First-principles data

ZrRh6Ga5 [Cmmm] was studied in r2SCAN, where its plasma frequency ωp equals 3.73 eV, its root mean square (RMS) electron velocity on the Fermi surface equals 5.30 ×10⁵ m/s, its ρλ equals 19.4 ×10⁻¹⁶ Ω m², its minimum plasma frequency equals 2.78 eV, its largest principal value of ωp equals 4.89 eV and its best-axis ρλ equals 10.9 ×10⁻¹⁶ Ω m².
Within r2SCAN, Au2Al2Bi [I4/mmm, #139] is found to have a plasma frequency ωp of 6.87 eV, a root mean square (RMS) electron velocity on the Fermi surface of 10.7 ×10⁵ m/s, a ρλ of 11.7 ×10⁻¹⁶ Ω m², a minimum plasma frequency of 5.63 eV, a largest principal value of ωp of 7.41 eV and a best-axis ρλ of 10.2 ×10⁻¹⁶ Ω m².